{"formula": "monoclinic Sc2InN3", "sg": "C2/m, No. 12", "case": "C substituting for N (next to 1 In and 5 Sc), dopant: C, 16.7%", "xc": "r2SCAN", "calculated maximum gap around the Fermi energy [eV]": 0.968, "calculated highest occupied to lowest unoccupied eigenvalue gap [eV]": 0.000}